RPBE ΔSCF on r2SCAN+rVV10 geometries predicts that an O atom (bonded to O, and to 2 Cu of the surface; one of 2 alike) of intact adsorbed O3 on pristine Cu(100) (adsorption density 0.99 nm⁻²) (remark: at best metastable, as a reacted form is lower) has an EB(O 1s) (EF = 0, calibrated to one experimental line) of 530.88 eV.
ωB97M-V/C-PCM//B3LYP-D4 gives the aqueous cleavage of the Si-O bond of Si(OSiH3)2(O⁻)-OSiH3 (a cluster model of SiO2 in an alkali) by OH⁻ (3 further explicit waters, etchant at 1 mol/L, associative path) (remark: this method missed its lab check; the change with temperature is unreliable; continuum solvation is poor at so high a charge) a log10 of the per-bond transition state theory rate in s⁻¹ at 80 °C in 1 M etchant of -0.2.
r2SCAN on r2SCAN+rVV10 geometries gives 2H-WSe2 (P63/mmc) with Re on 3.12% of the W sites (5.0×10²⁰ cm⁻³) (bulk layered crystal, periodic array of neutral dopants, at the undoped r2SCAN+rVV10 lattice, site symmetry mm2, no spin-orbit coupling) (remark: not checked against measurements; another form is close in energy, and other methods may prefer it) a magnetic moment per dopant atom of 0.99 Bohr magnetons, a local magnetization on Re of 0.44 Bohr magnetons and a magnetic moment on the neighbours of Re of 0.07 Bohr magnetons.
DFT (r2SCAN) predicts that a free-standing (100) nanofilm (thickness 1.1 nm) of CoSi (space group P213, no. 198) (20 atomic layers, Co/Si termination on both surfaces, each cut 0.87 Å above the next Co/Si layer, ordered Cl adlayer on the top surface at 5.2 atoms/nm², T = 300 K, transport along the higher-conductance in-plane <100> direction, projected onto atomic spheres) (remark: magnetic here, unlike the bulk, perhaps spuriously; functionals differ widely on its moments) has a layer-resolved ballistic conductance fraction (layer 6 from the top, Si plane) of 0.3 %, a layer-resolved ballistic conductance fraction (layer 7 from the top, Si plane) of 0.4 %, a layer-resolved ballistic conductance fraction (layer 8 from the top, Co plane) of 6.1 %, a layer-resolved ballistic conductance fraction (layer 9 from the top, Co plane) of 7.5 %, a layer-resolved ballistic conductance fraction (layer 10 from the top, Si plane) of 0.4 % and a layer-resolved ballistic conductance fraction (layer 11 from the top, Si plane) of 0.5 %.
HSE06-D3(BJ) predicts that the band of the Si-N stretch of NH2 bonded to Si (mixed with the motion of the slab's own bonds; 7 modes per cell) at the reacting site before the step N-H* + HfCl4 → N-HfCl3* + HCl on alpha-cristobalite SiO2 (101) surface carrying 4.9 × 10¹⁴ NH2/cm² (cell area 1.6 nm²) (remark: not checked against measurements; one of several forms of this termination) has an IIR per cell (E ⊥ surface) of 230 km/mol.
ωB97M-V/SMD//B3LYP-D4 gives HBr-induced splitting of Ti(OH)3-OTi(OH)3 (TiO2 model cluster) at its Ti–O bond under aqueous conditions (3 more waters included explicitly, 1 mol dm⁻³ etchant with its components already associated, metal first takes up the new ligand) (remark: this method missed its lab check; includes the metal's uptake of water; the metal may hold too few waters; forms with a further bridge, which can be much lower, were left out) a Gibbs energy change ΔG for forming the prereaction complex from the separated reactants at 25 °C of -36.5 kJ mol⁻¹, a G(TS1) − G(separated reactants) for Ti–Br formation at 25 °C of 3.0 kJ mol⁻¹, a ΔG of the intermediate vs. separated reactants (bond intact, new ligand other than H2O on the metal, 25 °C) of -5.1 kJ mol⁻¹ and a relative free energy of the product complex (PC) at 25 °C, with the sum of the isolated reactants set to zero of 6.4 kJ mol⁻¹.
RPBE//r2SCAN+rVV10 predicts that the reaction Cl(g) → Cl(surface) on Cl-adsorbed Rh(111) (θ = 12.1 Cl/nm², initially adsorbate-free surface) (0.75 nm² surface cell) (remark: r2SCAN+rVV10 missed its lab check; a rebuilt layer, which a real surface needn't reach; r2SCAN+rVV10's magnetism here may be an artefact) has an average ΔE of reaction over the coverage range from zero to the present coverage of -2.24 eV.
r2SCAN+rVV10 gives the reaction GeH3SiH3(g) + H* → GeH3* + SiH4(g) (exchange with a surface group; the two bonds swap partners) at a surface Sn atom next to Ge on Ge(001)-2x1:H (2.56 nm² surface cell) a zero-point vibrational energy (ZPVE) correction to the barrier height, measured from the adsorbed state of -0.06 eV, a zero-point energy correction to the transition-state energy relative to the separated reactants of -0.03 eV and a zero-point energy correction to the adsorption energy before reaction of 0.03 eV.